Computed values

Compound	System	Method	Remark	Result
SiHOCH(CH₃)₂* → SiOCH(CH₃)₂* + H* on the Si/Ti-terminated C54-TiSi₂(131) surface (lattice parameters a < b < c)	-	harmonic transition-state theory on r2SCAN+rVV10//rev-vdW-DF2	the same calculation in rev-vdW-DF2 missed its lab check on barriers	log10 of the forward rate constant in s⁻¹ (200 °C) 6.4; log10 of the forward rate constant in s⁻¹ (300 °C) 7.6; log10 of the forward rate constant in s⁻¹ (400 °C) 8.4; log10 of the backward rate constant in s⁻¹ (300 °C, per site at unit coverages) 8.4
dissociative step C₂H₂* → 2 CH* on the Si-terminated Mo₃Si(110) slab precovered to 11.8 N nm⁻²	surface cell area 1.35 nm²	harmonic transition-state theory on rev-vdW-DF2	this method missed its lab check on clean surfaces' barriers; the surface itself rearranges; the layer rearranges into a higher form than its reference, and a lower one may exist; the layer has a lower arrangement that the search missed; the layer rearranges into a lower form than its reference; may include a further rebuilding of the surface	log10 of the forward rate constant in s⁻¹ (200 °C) -0.4; log10 of the forward rate constant in s⁻¹ (300 °C) 1.9; log10 of the forward rate constant in s⁻¹ (400 °C) 3.6; log10 of the backward rate constant in s⁻¹ (300 °C, per site at unit coverages) -3.8
surface reaction MoF₂_ads → MoF_ads + F_ads on tetragonal MoSi₂(110) terminated by both Mo and Si atoms	-	harmonic transition-state theory on rev-vdW-DF2	this method missed its lab check on barriers	log10 of the forward rate constant in s⁻¹ (200 °C) 5.0; log10 of the forward rate constant in s⁻¹ (300 °C) 6.4; log10 of the forward rate constant in s⁻¹ (400 °C) 7.4; log10 of the backward rate constant in s⁻¹ (300 °C, per site at unit coverages) 8.7
ligand-loss step in which adsorbed Al(CH₃CH(CH₂)CH₃)(Cp) sheds its Cp ring, which stays adsorbed, leaving Al(CH₃CH(CH₂)CH₃)*, on the NiAl(100) surface terminated by Al	-	harmonic transition-state theory on optB88-vdW//rev-vdW-DF2	the same calculation in rev-vdW-DF2 missed its lab check on barriers; an adsorbate's ring lies on the surface, and has nearly left its metal; no saddle, as the path falls straight to the products	log10 of the forward rate constant in s⁻¹ (200 °C) 9.4; log10 of the forward rate constant in s⁻¹ (300 °C) 10.2; log10 of the forward rate constant in s⁻¹ (400 °C) 10.7
the reaction MoOCl3* → MoOCl2* + Cl* on Mo(110) precovered with 8.0 Cl per nm²	1.12 nm² cell	harmonic transition-state theory on RPBE//rev-vdW-DF2	the layer rearranges into a higher form than its reference, and a lower one may exist; the barrier may be too high, as the path starts above the reactants' lowest state; may be too fast, as any rise to the separated fragments isn't counted; the reactant is unbound in this method, so this means little	log10 of the forward rate constant in s⁻¹ (200 °C) 7.1; log10 of the forward rate constant in s⁻¹ (300 °C) 8.2; log10 of the forward rate constant in s⁻¹ (400 °C) 9.0
N₂H₄(ad) → NH₂NH(ad) + H(ad) on EtCp/Ru(101̄5) (EtCp precoverage 1.8 × 10¹⁴ cm⁻²)	surface cell area 1.69 nm²	harmonic transition-state theory on rev-vdW-DF2	this method missed its lab check on clean surfaces' barriers	log10 of the forward rate constant in s⁻¹ (200 °C) 8.8; log10 of the forward rate constant in s⁻¹ (300 °C) 9.6; log10 of the forward rate constant in s⁻¹ (400 °C) 10.1; log10 of the backward rate constant in s⁻¹ (300 °C, per site at unit coverages) 0.4
the reaction AlH3(N(CH3)3)* → AlH2(N(CH3)3)* + H* on Al/Rh-terminated RhAl(110) precovered with 3.0 CH2CHCH2 per nm²	1.01 nm² cell	harmonic transition-state theory on rev-vdW-DF2	this method missed its lab check on clean surfaces' barriers; may be too fast, as any rise to the separated fragments isn't counted	log10 of the forward rate constant in s⁻¹ (200 °C) 11.0; log10 of the forward rate constant in s⁻¹ (300 °C) 11.3; log10 of the forward rate constant in s⁻¹ (400 °C) 11.6; log10 of the reaction probability per collision from the gas (300 °C, if the layer doesn't block it) 0.0
formation of SiH₃* and H* from SiH₄* on the Co/Si-terminated CoSi(100) slab with PF₃ preadsorbed at a surface density of 4.3 nm⁻²	surface cell area 1.17 nm²	harmonic transition-state theory on optB88-vdW//rev-vdW-DF2	the same calculation in rev-vdW-DF2 missed its lab check on clean surfaces' barriers	log10 of the forward rate constant in s⁻¹ (200 °C) 11.6; log10 of the forward rate constant in s⁻¹ (300 °C) 11.8; log10 of the forward rate constant in s⁻¹ (400 °C) 12.0; log10 of the backward rate constant in s⁻¹ (300 °C, per site at unit coverages) 12.4; log10 of the reaction probability per collision from the gas (300 °C, if the layer doesn't block it) 0.0
HI(ads) → H(ads) + I(ads) on NiSi₂(111) (Si termination) with 6.9 I nm⁻² preadsorbed	surface cell area 1.15 nm²	harmonic transition-state theory on optB88-vdW//rev-vdW-DF2	the same calculation in rev-vdW-DF2 missed its lab check on clean surfaces' barriers; an adsorbed state may be short-lived	log10 of the forward rate constant in s⁻¹ (200 °C) 7.2; log10 of the forward rate constant in s⁻¹ (300 °C) 8.1; log10 of the forward rate constant in s⁻¹ (400 °C) 8.7
the reaction Ir(acac)3* → Ir(CH3C(O)CC(CH3)O)(acac)2* + H* on Ir(111) precovered with 15.5 Zn per nm²	1.61 nm² cell, acac: acetylacetonate	harmonic transition-state theory on rev-vdW-DF2	this method missed its lab check on clean surfaces' barriers; the barrier may be too high, as the path starts above the reactants' lowest state; may be too fast, as any rise to the separated fragments isn't counted	log10 of the forward rate constant in s⁻¹ (200 °C) -13.9; log10 of the forward rate constant in s⁻¹ (300 °C) -9.6; log10 of the forward rate constant in s⁻¹ (400 °C) -6.6; log10 of the reaction probability per collision from the gas (300 °C) -24.0
CpAl(CH₃CH(CH₂)CH₃)(ads) → Al(CH₃CH(CH₂)CH₃)(ads) + Cp(ads) on the Al/Ru-terminated (110) surface of RuAl	-	harmonic transition-state theory on optB88-vdW//rev-vdW-DF2	the same calculation in rev-vdW-DF2 missed its lab check on barriers; an adsorbate's ring lies on the surface, and has nearly left its metal	log10 of the forward rate constant in s⁻¹ (200 °C) 12.0; log10 of the forward rate constant in s⁻¹ (300 °C) 12.2; log10 of the forward rate constant in s⁻¹ (400 °C) 12.4
Rh(C₂H₄)_ads → Rh_ads + C₂H₄_ads on rhodium (100)	-	harmonic transition-state theory on optB88-vdW//rev-vdW-DF2	the same calculation in rev-vdW-DF2 missed its lab check on barriers; an earlier saddle may be higher	log10 of the forward rate constant in s⁻¹ (200 °C) 8.6; log10 of the forward rate constant in s⁻¹ (300 °C) 9.3; log10 of the forward rate constant in s⁻¹ (400 °C) 9.7; log10 of the backward rate constant in s⁻¹ (300 °C, per site at unit coverages) 10.2
the reaction CH2OH* → HCHO* + H* on Al/Cu-terminated θ-CuAl2(101)	-	harmonic transition-state theory on r2SCAN+rVV10//rev-vdW-DF2	the same calculation in rev-vdW-DF2 missed its lab check on barriers	log10 of the forward rate constant in s⁻¹ (200 °C) 7.4; log10 of the forward rate constant in s⁻¹ (300 °C) 8.3; log10 of the forward rate constant in s⁻¹ (400 °C) 8.9; log10 of the backward rate constant in s⁻¹ (300 °C, per site at unit coverages) 2.4
reaction NiCp(NO)* → Ni(NO)* + (Cp)* on Ni/Si-terminated NiSi(111) precovered with 2.6 Si per nm²	surface cell area 1.16 nm²	harmonic transition-state theory on rev-vdW-DF2	this method missed its lab check on clean surfaces' barriers; an adsorbed state may be short-lived; the path may rise further; only an estimate, as no saddle converged; may be too fast, as any rise to the separated fragments isn't counted	log10 of the forward rate constant in s⁻¹ (200 °C) 3.3; log10 of the forward rate constant in s⁻¹ (300 °C) 5.0; log10 of the forward rate constant in s⁻¹ (400 °C) 6.3
the reaction AlH(CH3)* → Al(CH3)* + H* on Al/Cu-terminated η2-CuAl(001) (axes b < c < a)	-	harmonic transition-state theory on RPBE//rev-vdW-DF2	-	log10 of the forward rate constant in s⁻¹ (200 °C) 5.3; log10 of the forward rate constant in s⁻¹ (300 °C) 6.7; log10 of the forward rate constant in s⁻¹ (400 °C) 7.8; log10 of the backward rate constant in s⁻¹ (300 °C, per site at unit coverages) 8.7
the reaction MoOCl3* → MoOCl2* + Cl* on Si-terminated Mo5Si3(110)	-	harmonic transition-state theory on optB88-vdW//rev-vdW-DF2	the same calculation in rev-vdW-DF2 missed its lab check on barriers; a bond is so stretched that an adsorbate may be little more than its pieces; the barrier may be too low, as DFT didn't follow the whole path	log10 of the forward rate constant in s⁻¹ (200 °C) 10.8; log10 of the forward rate constant in s⁻¹ (300 °C) 11.1; log10 of the forward rate constant in s⁻¹ (400 °C) 11.3